Within r²SCAN+rVV10, orthorhombic V8NiPd in Cmmm (remark: doubtful: the cell and its end members may not have kept one structure) is found to have an energy of mixing from V4Pd and V4Ni in the I4/mmm structure of 16.04 meV/atom.